Compound	Space group	Case	Method	Remark	Result
lanthanum oxide iodide (0 0 1) surface	P4/nmm, tetragonal	I-terminated, with La beneath, from the bulk band edges	r2SCAN+rVV10	-	valence band maximum below the vacuum level 6.8 eV
zinc-blende InP	F-43m	Zr on In's site	r2SCAN+rVV10 with HSE06 band edges	further charges may be stable	unpaired electron count at charge +1 0.00; unpaired electron count at charge 0 1